First-principles data

Q: What does PBEsol give for the band of the symmetric C-H stretch of CH3 bonded to C (3 modes per cell) at the reacting site before the step O-H* + O-Hf(NEtMe)3* → (O)2Hf(NEtMe)2* + HNEtMe (earlier: Hf(NEtMe)4 binds at O-H and loses NEtMe as HNEtMe) on a-SiO2 terminated by OH at an areal density of 4.1 nm⁻² (computational cell 1.5 nm² in area) (remark: such values missed their lab check in r2SCAN+rVV10; one small patch, and a learned potential made the glass)?
A: The harmonic freq. (intensity-weighted avg.) is 2935 cm^-1.

Task: estimate the r2SCAN on r2SCAN+rVV10 geometries result for a surface Ta atom (bonded to 10 Ta, and to Al of the adsorbate; level with the adsorbate-free surface's top heavy atom; one of 2 alike) beside reacted AlCl3 (split into Al (on Ta) and 3 × Cl (on Ta)) on bare Ta(110) (coverage 0.81 per nm²) (remark: other products may be lower).
Answer: Ta Bader charge (ground state) -0.20 e and final-state partial charge on Ta from Bader analysis, including the charge of the core hole -1.03 e

Q: What does PBE0-D3(BJ)/SMD//B3LYP-D4 give for the splitting of the Si–Si bond of the SiGe model cluster Si(GeH3)2(OH)-SiH3 with water as both reactant and solvent (microsolvated by 3 additional waters, in pure water, direct adduct-free channel) (remark: this method missed its lab check)?
A: The overall free-energy barrier ΔG‡ (25 °C, largest climb from the reactants or any earlier minimum) is 104.7 kJ mol⁻¹ and the log10 of the Eyring rate constant per bond (s⁻¹) in pure water at 25 °C is -5.6.

Task: estimate the LDA on r2SCAN+rVV10 geometries result for tetragonal (P4mm) PbTiO3(001) sandwiched between SrO-terminated SrRuO3(001) electrodes under short-circuit conditions (21 cation planes with TiO2 outermost, SrRuO3 (Pm-3m perovskite) strained to the film's in-plane cell, sharp-interface monodomain model) (remark: not checked against measurements; sensitive to spin; carriers spilled into the film in r2SCAN+rVV10, so barriers and fields reflect a pinned band edge, not the interface).
Answer: through-thickness electric field in the film (positive along P, negative against it) -3.5 MV/cm

Q: What does LDA give for polar orthorhombic (Pca21) ZrO2 with Sc on 6.25% of the cation sites and compensating vacancies on 1.56% of the O sites ((001) film, in-plane biaxial strain -1%, a single quasi-random Zr30Sc2O63 configuration) (remark: not checked against measurements)?
A: The cell parameter a is 5.149 Å, the b-axis lattice constant is 4.965 Å and the cell parameter c is 5.077 Å.

Task: estimate the r2SCAN result for interstitial F in amorphous InGaZnO4 of low density (5.24 g/cm³) (charge -1, as a fluoride ion, with F bonded to Zn at 1.94 Å, Ga at 2.02 Å) (remark: a learned potential made the glass).
Answer: harmonic frequency of the defect's highest localized mode with the host clamped 416 cm^-1 and Bader charge of that F -0.80 e

Task: estimate the r2SCAN result for a vacant Ge site at the perfect dislocation of pure screw character in Ge [#227] (Burgers vector 1/2⟨110⟩, line along ⟨110⟩, core structure: glide set, reconstructed with a double period, one defect per 16.1 Å of line) (remark: this method missed its lab check in Si; the clean dislocation would itself be charged; the clean core has a lower form).
Answer: E_b to the dislocation, attraction positive, E_F − E_VBM = 48% of E_g, q = 0 at the core and -2 in the bulk 1.77 eV

Task: estimate the B2GP-PLYP-D3(BJ)//ωB97X-D3(BJ) result for gaseous Rh(PMe3)⁻ (singlet, anion of: (trimethylphosphine)rhodium) (remark: more diffuse functions might bind the anion more; the ion is at best metastable).
Answer: ΔE_elec(triplet − singlet) 0.65 eV

Q: What does HSE06 ΔSCF on r2SCAN geometries give for H at an interstitial site paired with an In-for-Sn substitution in rutile SnO2 [#136] (charge 0, atom: O with 2 Sn at 2.02 to 2.03 Å and 1 In at 2.14 Å, 2.1 Å from the defect) (remark: such values missed their lab check)?
A: The ΔBE(O 1s) vs. defect-free bulk is -0.48 eV.

Q: What does B3LYP-D4/C-PCM give for Ga–N bond cleavage in Ga(OH)2(H2O)-NHGa(OH)2(H2O) (a cluster model of GaN) by H3PO4 in aqueous solution (with 3 extra explicit water molecules and 1 M etchant, route where the new group first attaches to the metal) (remark: this method missed its lab check; the metal has fewer neighbors than in many solids, so may react far more easily than its film; the metal may hold too few waters; ωB97M-V's barriers on metals are below measured ones; forms with a further bridge, which can be much lower, were left out)?
A: The Gibbs free energy at 25 °C of the upper point relative to the lower point (points taken from the ωB97M-V barrier) is 70.1 kJ mol⁻¹.

Task: estimate the DD-RSH-CAM result for a Si-for-Zr substitution in ferroelectric orthorhombic ZrO2.
Answer: (0/2-) charge transition level above the VBM 5.52 eV and (0/2-) charge transition level below the CBM 0.95 eV

Q: What does transition-state theory on optB88-vdW//r2SCAN+rVV10 (no better than guessing on published processes) give for the initial uptake of HfCl4 after the inhibitor acetic acid (100 Pa; a full layer wherever it stays) on disordered RuO2 layer on Ru(0001), with 3.8 OH per nm² (a model of ruthenium's native oxide) versus amorphous SiO2 with 4.1 OH per nm² (precursor pressure at the surface 10 Pa) (remark: r2SCAN+rVV10 missed its lab check on sticking probabilities; first steps on ideal surfaces, not a film's selectivity; one patch of a glass that a learned potential made; the limits are for a further step that takes 1 s or no time; the slab has a lower form; this approach missed its lab check on selectivity; uptake on SiO2 may be too low; uptake on oxidised Ru is rough)?
A: The lower-bound log₁₀ uptake-rate ratio, oxidised Ru/SiO2, at 150 °C is 0.0 and the upper end of the estimated range of log10 of the oxidized Ru to SiO2 uptake rate ratio at 150 °C is 2.3.

Q: What does rev-vdW-DF2 give for the conversion of surface-bound AlH(N(CH3)2) to surface-bound Al(N(CH3)2) plus one H adatom on the aluminum/nickel-terminated (110) face of NiAl?
A: The length of the breaking Al-H bond in the transition state is 2.53 Å, the imaginary frequency of the transition state (magnitude, rigid slab) is 338 cm^-1, the net QTAIM charge on the adsorbate in the transition state is 0.50 e and the ZPE correction to the forward barrier is -0.06 eV.

Task: estimate the RPBE//rev-vdW-DF2 result for H2O adspecies on the Al termination of RuAl(100) (remark: the same calculation in rev-vdW-DF2 missed its lab check).
Answer: adsorption energy, with more negative values meaning stronger binding -0.29 eV

Task: estimate the LDA result for wurtzite GaN ((0001) film at -2% biaxial strain, single domain) (remark: not checked against measurements).
Answer: d33,eff of a clamped film along the film normal 1.35 pm/V

Q: What does r2SCAN give for polar orthorhombic (Pca21) HfO2 with Mg on 3.12% of the cation sites and compensating vacancies on 1.56% of the O sites ((001) film at +1% biaxial strain, one quasi-random Hf31MgO63 cell) (remark: not checked against measurements)?
A: The mean static dielectric constant at fixed strain is 22.5, the static dielectric constant perpendicular to the film plane at constant strain is 23.3, the mean electronic dielectric constant is 4.63, the ε_11^S (static, a = long axis) is 19.6, the constant-strain static dielectric constant, b-axis component is 24.7 and the static dielectric constant along the polar c axis at fixed strain is 23.3.